Computed values

* BaCaY4O8 (F-43m, #216): mBJ electron band mass 0.87 m_e
* ZrSe2I2 (C2/m, #12): r2SCAN+D3(BJ) electron band mass 1.04 m_e